Computed values

Ce$_3$Ni$_3$Sb$_4$ (I$\bar{4}$3d, cubic) by r2SCAN+rVV10 => shear modulus 61 GPa, Young's modulus 153 GPa
Co20B7 (I4) by r2SCAN meta-GGA => shear modulus 109 GPa, Young's modulus 285 GPa
TiV47Ga15BC16 (P1) by r2SCAN meta-GGA => shear modulus 96 GPa, Young's modulus 248 GPa
Nb$_2$WMo$_2$O$_{14}$ (Cm, monoclinic) by r2SCAN+rVV10 => shear modulus 54 GPa, Young's modulus 135 GPa
monoclinic NiP$_2$ (C2/c, monoclinic) by r2SCAN meta-GGA => shear modulus 76 GPa, Young's modulus 188 GPa
ScBO$_3$ (C2/c, monoclinic) by r2SCAN meta-GGA => shear modulus 111 GPa, Young's modulus 280 GPa
Fe$_9$Si$_{12}$B$_3$O$_{40}$NH$_8$ (Cm, monoclinic) by r2SCAN+U+rVV10 => shear modulus 14 GPa, Young's modulus 39 GPa
ScHf$_3$Pt$_4$Ge$_4$ (P$\bar{4}$3m, cubic) by r2SCAN meta-GGA => shear modulus 54 GPa, Young's modulus 146 GPa
NaLi$_3$GeO$_4$ (I4$_1$/a, tetragonal) by r2SCAN meta-GGA => shear modulus 34 GPa, Young's modulus 87 GPa
Ca$_{12}$Hf$_5$GeO$_{24}$ (P$\bar{1}$, triclinic) by r2SCAN meta-GGA => shear modulus 76 GPa, Young's modulus 192 GPa
ThPt$_{12}$ (Immm, orthorhombic) by r2SCAN meta-GGA => shear modulus 59 GPa, Young's modulus 157 GPa
Cu$_2$MgHfO$_4$ (P2/m, monoclinic) by r2SCAN meta-GGA => shear modulus 49 GPa, Young's modulus 132 GPa
Na2HgIn (F-43m) by r2SCAN+rVV10 => shear modulus 16 GPa, Young's modulus 40 GPa
ZrRhIr$_2$PdAu (C2/m, monoclinic) by r2SCAN meta-GGA => shear modulus 93 GPa, Young's modulus 244 GPa
Ba$_2$Sc$_2$O$_5$ (Pbam, orthorhombic) by r2SCAN meta-GGA => shear modulus 54 GPa, Young's modulus 138 GPa
CaPdAs (I41md) by r2SCAN+rVV10 => shear modulus 31 GPa, Young's modulus 82 GPa
Ba$_3$PbBi$_4$O$_{12}$ (P1, triclinic) by r2SCAN meta-GGA => shear modulus 41 GPa, Young's modulus 107 GPa
A15 Nb$_3$Ge by r2SCAN meta-GGA => shear modulus 58 GPa, Young's modulus 158 GPa
Sc$_6$Sn$_2$B (Fm$\bar{3}$m, cubic) by r2SCAN meta-GGA => shear modulus 47 GPa, Young's modulus 116 GPa
Hg$_2$Cd$_6$ZnTe$_3$Se$_6$ (Imm2, orthorhombic) by r2SCAN+rVV10 => shear modulus 15 GPa, Young's modulus 41 GPa
K2ZnHfSeS3 (Cm) by r2SCAN meta-GGA => shear modulus 23 GPa, Young's modulus 60 GPa
ZrCoSn (P$\bar{6}$2m, hexagonal) by r2SCAN meta-GGA => shear modulus 78 GPa, Young's modulus 196 GPa
SrCe$_2$O$_4$ (R$\bar{3}$m, rhombohedral) by r2SCAN meta-GGA => shear modulus 42 GPa, Young's modulus 113 GPa
Ca$_3$Sn$_2$As$_2$Se$_2$ (P$\bar{3}$m1, trigonal) by r2SCAN meta-GGA => shear modulus 35 GPa, Young's modulus 85 GPa